With PBE, we obtain for Ge4 Nb1 Si4 V1 W2 (Pmmm) (SL with (m, n) = (1, 1)) a mean bond length at the Nb site for 10-fold coordination of 2.704 Å.